DFT results

LAK on r2SCAN geometries predicts that an O atom (bonded to 2 In and 2 Ga at 1.88 to 2.33 Å) in amorphous indium gallium oxide with an atomic In:Ga ratio of 1:5 (defect-free, quenched sample 4) (remark: such values missed their lab check; a learned potential made the glass; the sign means little, as η is near 1) has a quadrupole coupling C_Q of ¹⁷O of -2.25 MHz.
r2SCAN gives an O atom (bonded to 1 In, 1 Ga and 1 Zn; to 2 In, 1 Ga and 1 Zn without the defect; 3.61 Å from the defect) at interstitial H (charge -1; as a hydroxyl; nearest metals In at 2.6 Å, Ga at 2.8 Å, In at 2.9 Å, Ga at 3.0 Å and In at 3.1 Å) in amorphous mixed oxide of indium, gallium and zinc in the atomic proportions 2:3:1 (remark: such values missed their lab check; a learned potential made the glass; metals trap two of the electrons, and in HSE06 such forms are almost never as stable as charge +1; includes a lasting rearrangement of the glass) a quadrupole coupling C_Q of ¹⁷O of 4.42 MHz and a field-gradient asymmetry η of 0.75.
r2SCAN with semicore states predicts that an O atom (bonded to 4 Ga at 1.85 to 2.13 Å) (the lower in coupling of 2 such) in amorphous gallium zinc oxide with an atomic Ga:Zn ratio of 5:1 (defect-free, quenched sample 8) (remark: such values missed their lab check; a learned potential made the glass) has a quadrupole coupling C_Q of ¹⁷O of -2.97 MHz.
r2SCAN with semicore states predicts that an O atom (bonded to 2 Ga and 1 Zn at 1.81 to 1.93 Å) in amorphous gallium zinc oxide with an atomic Ga:Zn ratio of 1:1 (defect-free, quenched sample 5) (remark: such values missed their lab check; a learned potential made the glass) has a quadrupole coupling C_Q of ¹⁷O of 5.54 MHz.
r2SCAN with semicore states predicts that an O atom (bonded to 1 In and 3 Zn at 1.95 to 2.11 Å) in amorphous mixed oxide of indium, gallium and zinc in the atomic proportions 2:1:3 (defect-free, quenched sample 6) (remark: such values missed their lab check; a learned potential made the glass; the sign means little, as η is near 1) has a quadrupole coupling C_Q of ¹⁷O of -2.37 MHz.
r2SCAN gives an O atom (bonded to 1 Ga and 2 Zn; 3.13 Å from the defect) at an O vacancy (charge 0; the missing O was bonded to 1 Ga and 2 Zn; nearest metals Zn at 1.3 Å, Ga at 1.6 Å, Zn at 2.2 Å, Zn at 3.4 Å and Ga at 3.4 Å) in amorphous Ga-Zn oxide (Ga:Zn = 1:2) (remark: such values missed their lab check; a learned potential made the glass) a quadrupole coupling C_Q of ¹⁷O of 4.58 MHz and a field-gradient asymmetry η of 0.20.
HSE06 on r2SCAN geometries predicts that an O atom (bonded to 2 Ga and 1 Zn; 3.07 Å from the defect) at interstitial H (charge -1; as a hydroxyl; nearest metals Ga at 2.3 Å, Zn at 2.4 Å, Ga at 2.5 Å, Ga at 2.5 Å and Zn at 2.7 Å) in amorphous gallium zinc oxide with an atomic Ga:Zn ratio of 2:1 (remark: such values missed their lab check; a learned potential made the glass; metals trap two of the electrons; includes a lasting rearrangement of the glass) has a quadrupole coupling C_Q of ¹⁷O of 5.70 MHz.
r2SCAN with semicore states predicts that an O atom (bonded to 1 In, 2 Ga and 1 Zn at 1.90 to 2.39 Å) in amorphous mixed oxide of indium, gallium and zinc in the atomic proportions 1:4:1 (defect-free, quenched sample 8) (remark: such values missed their lab check; a learned potential made the glass) has a quadrupole coupling C_Q of ¹⁷O of -3.83 MHz.
LAK on r2SCAN geometries gives an O atom (bonded to 2 Ga and 1 Zn at 1.84 to 1.94 Å) in amorphous mixed oxide of indium, gallium and zinc in the atomic proportions 1:3:2 (defect-free, quenched sample 8) (remark: such values missed their lab check; a learned potential made the glass) a quadrupole coupling C_Q of ¹⁷O of 5.57 MHz.
LAK on r2SCAN geometries predicts that an O atom (bonded to 3 In and 1 Zn at 2.05 to 2.34 Å) in amorphous indium zinc oxide with an atomic In:Zn ratio of 5:1 (defect-free, quenched sample 5) (remark: such values missed their lab check; a learned potential made the glass) has a quadrupole coupling C_Q of ¹⁷O of 3.37 MHz.
r2SCAN with semicore states gives an O atom (bonded to 1 In and 2 Ga at 1.82 to 2.17 Å) in amorphous indium gallium oxide with an atomic In:Ga ratio of 1:2 (defect-free, quenched sample 8) (remark: such values missed their lab check; a learned potential made the glass) a quadrupole coupling C_Q of ¹⁷O of 6.13 MHz.
LAK on r2SCAN geometries predicts that an O atom (bonded to 3 In and 2 Zn; 2.94 Å from the defect) at interstitial H (charge -1; as H on metal; nearest metals Zn at 1.7 Å, In at 1.9 Å, In at 3.1 Å, Zn at 3.2 Å and In at 3.2 Å) in amorphous mixed oxide of indium, gallium and zinc in the atomic proportions 4:1:1 (remark: such values missed their lab check; a learned potential made the glass; usually not the lowest form at this charge) has a quadrupole coupling C_Q of ¹⁷O of 1.98 MHz.
HSE06 on r2SCAN geometries gives an O atom (bonded to 4 In; 2.77 Å from the defect) at an O vacancy holding one H (charge -1; as H on metal; the missing O was bonded to 2 In and 1 Ga; nearest metals In at 1.6 Å, In at 2.1 Å, Ga at 2.4 Å, Zn at 3.6 Å and In at 3.9 Å) in amorphous mixed oxide of indium, gallium and zinc in the atomic proportions 10:1:1 (remark: such values missed their lab check; a learned potential made the glass; it may ionize in a larger cell; metals trap two of the electrons, and in HSE06 such forms are almost never as stable as charge +1) a quadrupole coupling C_Q of ¹⁷O of -2.64 MHz.
r2SCAN predicts that an O atom (bonded to 4 Zn; 3.22 Å from the defect) at interstitial H (charge -1; as a hydroxyl; nearest metals Zn at 2.4 Å, Ga at 2.4 Å, Zn at 2.5 Å, Zn at 2.6 Å and Ga at 2.6 Å) in amorphous mixed oxide of indium, gallium and zinc in the atomic proportions 1:3:6 (remark: such values missed their lab check; a learned potential made the glass; metals trap two of the electrons, and in HSE06 such forms are almost never as stable as charge +1; includes a lasting rearrangement of the glass; the sign means little, as η is near 1) has a quadrupole coupling C_Q of ¹⁷O of -2.42 MHz and a field-gradient asymmetry η of 0.93.
r2SCAN gives an O atom (bonded to 4 Zn; 3.97 Å from the defect) at interstitial H (charge -1; as a hydroxyl; nearest metals Zn at 2.4 Å, Zn at 2.4 Å, Zn at 2.4 Å, Zn at 2.6 Å and Zn at 2.7 Å) in amorphous In-Zn oxide (In:Zn = 1:5) (remark: such values missed their lab check; a learned potential made the glass; metals trap two of the electrons, and in HSE06 such forms are almost never as stable as charge +1; includes a lasting rearrangement of the glass) a quadrupole coupling C_Q of ¹⁷O of 1.13 MHz and a field-gradient asymmetry η of 0.29.
LAK on r2SCAN geometries predicts that an O atom (bonded to 2 In and 1 Ga; 2.52 Å from the defect) at an O vacancy holding one H (charge -1; as H on metal; the missing O was bonded to 1 In and 2 Ga; nearest metals Ga at 1.6 Å, Ga at 1.6 Å, In at 2.3 Å, In at 3.4 Å and Ga at 3.6 Å) in amorphous indium gallium oxide with an atomic In:Ga ratio of 1:1 (remark: such values missed their lab check; a learned potential made the glass; metals trap two of the electrons, and in HSE06 such forms are almost never as stable as charge +1) has a quadrupole coupling C_Q of ¹⁷O of 5.23 MHz.